At the PBE level, LaNiZn2 (space group Cmcm, #63) shows a formation energy of -0.41 eV atom⁻¹.

According to r2SCAN+rVV10, C2NS2Cl3 (space group P21/m, #11) has a formation energy of 0.00 eV atom⁻¹.

At the PBE level, LuVGe (space group I4/mmm, #139) shows a formation energy of -0.51 eV atom⁻¹.

According to r2SCAN, Cu2MgO4 (space group I41/a, #88) has a formation energy of -1.28 eV atom⁻¹.

According to optB86b-vdW, ordered NbSe1.5S0.5 (space group P3m1, #156) has a formation energy of -0.94 eV atom⁻¹.

According to rev-vdW-DF2, HgAl2Te4 (space group I-4, #82) has a formation energy of -0.36 eV atom⁻¹.

According to r2SCAN, ThCuPO (space group P4/nmm, #129) has a formation energy of -2.18 eV atom⁻¹.

According to PBE, NaFeF3 (space group Cmcm, #63) has a formation energy of -2.23 eV atom⁻¹.

At the r2SCAN level, MgTiV2N4 (space group Pmma) shows a formation energy of -1.44 eV atom⁻¹.

According to r2SCAN, Lu2PbC (space group P63/mmc, #194) has a formation energy of -0.69 eV atom⁻¹.

According to PBE+U, CsMnO(TeO3) (space group C2/m, #12) has a formation energy of -1.74 eV atom⁻¹.

According to r2SCAN+rVV10, B3Se4S (space group P21/c) has a formation energy of -0.21 eV atom⁻¹.